Crystal  Symmetry  Method  Result
orthorhombic Hf₆FePt₂  Amm2  DFT (r2SCAN)  Bader volume averaged over Hf sites 16.2 Å^3; Bader volume averaged over Fe sites 19.8 Å^3; Bader volume averaged over Pt sites 27.1 Å^3
monoclinic La₂Rh₃Cu₇  P2/m  DFT (r2SCAN)  Bader volume averaged over La sites 20.4 Å^3; Bader volume averaged over Rh sites 19.0 Å^3; Bader volume averaged over Cu sites 13.2 Å^3
tetragonal NaNi₄P₃  P4/mmm  DFT (r2SCAN)  Bader volume averaged over Na sites 7.4 Å^3; Bader volume averaged over Ni sites 11.6 Å^3; Bader volume averaged over P sites 16.2 Å^3
Li2MgNpSe4  P2/m  DFT (r2SCAN)  Bader volume averaged over Li sites 4.0 Å^3; Bader volume averaged over Mg sites 6.3 Å^3; Bader volume averaged over Np sites 19.8 Å^3; Bader volume averaged over Se sites 35.8 Å^3